Computed values

We ran r2SCAN+U on Pb2CuPuO8 (space group C2/m) and found that its nearest neighbours (Pu–O) is 1.83 Å, its nearest neighbours (Cu–O) is 1.89 Å and its nearest neighbours (Pb–O) is 2.13 Å.